Simulation summary

- In2GeSe(112) surface (space group P-4m2): DFT (r2SCAN) IP 4.98 eV
- Ti2SnO6 (space group P-31m), (10-11) surface: DFT (r2SCAN) IP 7.66 eV